Calculated properties

When Cd2 N1 Ti4 (Fd-3m, No. 227) is calculated with r2SCAN, the density is 6.57 g/cm³, the energy above competing phases is 255 meV/atom, the cohesive energy is 4.08 eV/atom and the states at Fermi level is 0.60 per eV per atom.
We ran r2SCAN+rVV10 on Ir2Pt (P-3m1) and found that its density is 22.23 g/cm³, its energy above competing phases is 47 meV/atom, its cohesive energy is 7.06 eV/atom and its states at Fermi level is 1.09 per eV per atom.